Computed values

Task: estimate the r2SCAN with a full core hole result for an O atom (neighbours Zn at 1.91 Å (which has 4 O), Zn at 1.95 Å (3 O), Zn at 2.05 Å (4 O), In at 2.23 Å (5 O); 2.68 Å from the defect) at an O vacancy (charge 0; the missing O was bonded to 2 In, 1 Ga and 1 Zn; nearest metals Ga at 1.6 Å, In at 1.9 Å, Zn at 2.0 Å, In at 2.3 Å and In at 3.6 Å) in a-InGaZnO4 model prepared by cooling at 270 K/ps (1 eV smearing, energy calibration from the experimental ZnO peak position) (remark: not checked against measurements; a learned potential made the glass).
Answer: peak absorption cross section at the oxygen K edge (1st peak out of 2) 1.12 Mb and O K-edge XANES peak height (absolute cross section, 2nd of 2 peaks) 0.42 Mb